DFT results

1. zinc-blende gallium arsenide (F-43m), (110) face, 8.2 Å film: GGA-PBE valence band maximum below the vacuum level 4.96 eV [experiment: ionisation energy 5.49 eV ((110) face, photothreshold)]